Computed values

r2SCAN predicts that NaInSiS4 in Cmcm has a mean electron effective mass of 0.34 electron masses.
r2SCAN predicts that K3P6N11 in P4132 has a mean electron effective mass of 0.68 electron masses.
r2SCAN gives Ba$_{3}$CuSb$_{2}$O$_{9}$ in Cmc2$_{1}$ a mean electron effective mass of 0.36 electron masses.
r2SCAN gives Ti$_{2}$O(PO$_{4}$)$_{2}$·2H$_{2}$O in P$\bar{1}$ a mean electron effective mass of 10.00 electron masses.
r2SCAN+U predicts that Ba$_{3}$V$_{4}$(PO$_{4}$)$_{6}$ in P2$_{1}$ has a mean electron effective mass of 43.00 electron masses.
r2SCAN gives Rb$_{2}$Hf(PO$_{4}$)$_{2}$ in P$\bar{3}$ a mean electron effective mass of 0.62 electron masses.
r2SCAN gives Sr$_{6}$La$_{4}$Zn$_{3}$Ru$_{2}$O$_{20}$ in P1 a mean electron effective mass of 13.00 electron masses.
r2SCAN+rVV10 gives AgInSn2Br6 in R3 a mean electron effective mass of 0.77 electron masses.
r2SCAN+rVV10 gives K$_{2}$(O$_{2}$)Cl$_{2}$ in P$\bar{3}$m1 a mean electron effective mass of 27.00 electron masses.
r2SCAN+rVV10 gives C$_{12}$H$_{18}$N$_{4}$O$_{2}$ in C2/c a mean electron effective mass of 4.10 electron masses.
r2SCAN predicts that Nd$_{3}$FeGaS$_{7}$ in P6$_{3}$ has a mean electron effective mass of 5.60 electron masses.
r2SCAN predicts that Cs$_{2}$PtTeO$_{6}$ in P$\bar{3}$m1 has a mean electron effective mass of 5.40 electron masses.
r2SCAN gives La$_{2}$Cr$_{3}$O$_{12}$ in Fddd a mean electron effective mass of 1.60 electron masses.
r2SCAN+rVV10 predicts that PbMgGe2Cl8 in P-1 has a mean electron effective mass of 1.00 electron masses.
r2SCAN predicts that Cs$_{3}$GdV$_{2}$O$_{8}$ in P$\bar{3}$m1 has a mean electron effective mass of 1.30 electron masses.
r2SCAN predicts that La$_{2}$SnO$_{2}$S$_{3}$ in Pnma has a mean electron effective mass of 0.65 electron masses.